Calculated properties

We ran GGA-PBE on CrTaV4 (F-43m) and found that its density of electronic states g(E) within roughly 0.4 eV on either side of the Fermi level is 0.734 states/eV per atom.
We ran LDA on fcc scandium and found that its density of electronic states g(E) within roughly 0.4 eV on either side of the Fermi level is 1.680 states/eV per atom.
When the point defect Sn(Si) (q = 0) in ordered Sn0.375Si0.125Ge0.5 (P3m1) (cell size N_atoms = 32) is calculated with GGA-PBE, the density of electronic states g(E) within roughly 0.4 eV on either side of the Fermi level is 0.099 states/eV per atom.
When a neutral C vacancy in NbC (I4/mmm) (under +1.6% of biaxial strain in the (001) plane, 32-atom cell) is calculated with GGA-PBE, the density of electronic states g(E) within roughly 0.4 eV on either side of the Fermi level is 0.387 states/eV per atom.
When D022 vanadium trialuminide is calculated with r2SCAN+SOC, the density of electronic states g(E) within roughly 0.4 eV on either side of the Fermi level is 0.201 states/eV per atom.
We ran GGA-PBEsol on Mg10InAs (Amm2) and found that its density of electronic states g(E) within roughly 0.4 eV on either side of the Fermi level is 0.395 states/eV per atom.
We ran r²SCAN on CoRu (P4/mmm) and found that its density of electronic states g(E) within roughly 0.4 eV on either side of the Fermi level is 1.274 states/eV per atom, its spin polarisation near the Fermi level is -15.77 % and its largest atomic spin magnetic moment is 1.403 μB.
When Ge substituting for Al (4-fold site) in PtCuAl4 (R-3m) (1 in 16) is calculated with r2SCAN+D3(BJ), the density of electronic states g(E) within roughly 0.4 eV on either side of the Fermi level is 0.317 states/eV per atom.